Computed values

Within r²SCAN+rVV10//rev-vdW-DF2, the elementary step N2O* ⟶ NO* + N* on a Ru(0001) surface precovered with 4-isopropyltoluene at 0.6 nm⁻² (1.59 nm² cell, cymene: p-cymene) (remark: the same calculation in rev-vdW-DF2 missed its lab check on clean surfaces' barriers; any barrier to entering the layer is left out) is found to have an energy of the transition state relative to the gas-phase reactant of -1.42 eV. Within optB88-vdW//rev-vdW-DF2, the reaction MoH2Cp2* → MoHCp2* + H* on Mo(110) precovered with 10.3 CO per nm² (surface cell area 1.75 nm²) (remark: the same calculation in rev-vdW-DF2 missed its lab check on clean surfaces' barriers; any barrier to entering the layer is left out) is found to have an energy of the transition state relative to the gas-phase reactant of -1.07 eV. Within optB88-vdW//rev-vdW-DF2, the reaction Rh(MeCp)(chd)* → Rh(cyclo[C(CH2)CHCHCHCH])(chd)* + H* on Rh(111) precovered with 5.7 NH per nm² (1.57 nm² cell, chd: 1,3-cyclohexadiene) (remark: the same calculation in rev-vdW-DF2 missed its lab check on clean surfaces' barriers; the barrier may be far too high, as the path may not begin at the reactant's lowest pose; any barrier to entering the layer is left out) is found to have an energy of the transition state relative to the gas-phase reactant of 0.27 eV.